Simulation summary

optB88-vdW predicts that Ga4TeSeS2 (P3m1, No. 156) (-2% uniaxial strain parallel to [1-100]) has a volume of 25.1 Å³/atom.
LDA predicts that Mg3CO (Cmme, No. 67) (16 GPa) has a volume of 11.8 Å³/atom.
PBEsol predicts that ZrS2 (P21/c, No. 14) (-0.8% isotropic strain within the (010) plane) has a volume of 19.6 Å³/atom.
r2SCAN predicts that PtPbSeTe (P4/mmm, No. 123) has a volume of 24.8 Å³/atom.